Simulation summary

LDA gives Ni on the Ti site (NiTi) in C54 titanium disilicide (1 of 12 replaced) an electronic density of states near the Fermi level (within about 0.4 eV) of 0.383 states/eV per atom. PBEsol gives hexagonal Sc3NiAl5 (10-10) (P-62m, no. 189) (11.6 Å slab) a vacuum work function of 3.77 eV. HISS gives a sheet of Zr2SeTe3 (P-3m1) (2 layers) (remark: doubtful) a theoretical band gap of 0.21 eV. PBEsol predicts that orthorhombic Rb3Li3ZnCd2S6 (F222, no. 22) has a volume per atom of 22.6 Å³/atom. r²SCAN+rVV10 predicts that cubic BaSrNiMoO6 (F-43m, no. 216) has a largest local spin magnetic moment μ_spin of 1.678 μB. PBEsol predicts that the (001) surface of Rb4KI5 (I4/mmm) (18.1 Å film) has an electron affinity (EA) of 1.76 eV. r²SCAN gives rhombohedral Ag2CuAl2 (11-20) (R3m, no. 160) (5.7 Å slab) a vacuum work function of 4.26 eV. LDA gives Se on the S site (SeS) (4-fold site) in rhombohedral Pd3S8 (R-3, no. 148) (1 of 24 replaced) (remark: doubtful: it includes the strain energy of another functional's geometry) a substitution energy of 0.66 eV. HSE06 gives neutral N at an interstitial site (N_i) in trigonal Sc3Pt2Ag3 (P31m, no. 157) (24-atom simulation cell, with respect to the elemental phases) (remark: doubtful: it includes the strain energy of another functional's geometry) an E_f of 0.06 eV. HSE12 predicts that the (010) surface of SrBiO2Br (P21/m) (8.5 Å film) has an electron affinity (EA) of 1.96 eV. AM05 predicts that rhombohedral Co2NiAl4 (11-20) (R3m, no. 160) (4.1 Å slab) has an electronic density of states near the Fermi level (within about 0.2 eV) of 1.133 states/eV per atom and a largest local spin magnetic moment μ_spin of 1.370 μB. r²SCAN predicts that a neutral Ru antisite on the Co site (RuCo) (next to 9 Co and 3 Ni) in trigonal RuCo2Ni (P3m1, no. 156) (36-atom host supercell) (remark: doubtful) has a net magnetic moment of the simulation cell (spin only) of 38.45 μB. v2-sregTM predicts that a neutral Hf vacancy (VHf) in cubic HfFePtAl (F-43m, no. 216) (32-atom host supercell) has an electronic density of states near the Fermi level (within about 0.4 eV) of 0.412 states/eV per atom, a near-EF spin polarization of 30.32 %, a net magnetic moment of the simulation cell (spin only) of 12.14 μB and a largest local spin magnetic moment μ_spin of 2.361 μB. PBEsol gives monoclinic Pt3Cu2 (C2/m, no. 12) a unit-cell edge length a of 4.685 angstrom, a cell length b of 2.701 angstrom, a cell parameter along the c axis of 10.99 angstrom, a theoretical density of 17.19 g/cm³, a ⟨dNN⟩ of 2.581 angstrom and an average bond length from Pt to its 12 closest atoms of 2.733 angstrom. HSE06 predicts that Cu substituting for Ni in Ni2In3 (P-3m1) (1 in 12) has an electronic density of states near the Fermi level (within about 0.4 eV) of 0.258 states/eV per atom. r²SCAN+SOC gives tetragonal Ba2Zn (110) (I4/mmm, no. 139) (11.5 Å slab) a vacuum work function of 2.43 eV.